Calculated properties

[HISS] Si vacancy near the interface of pseudomorphic Si0.5Ge0.5 on Si(001), 2.0 Å into the Si from interface 1, at a site bonded to 4 Si (remark: one site in one model; shallow levels aren't counted; a nearby site is lower; a lower state of another sort isn't counted): equilibrium trap charge state with the Fermi level at Ev of Si0.5Ge0.5 = 0.00 e, equilibrium charge state with EF at the conduction band edge of Si0.5Ge0.5 = -2 e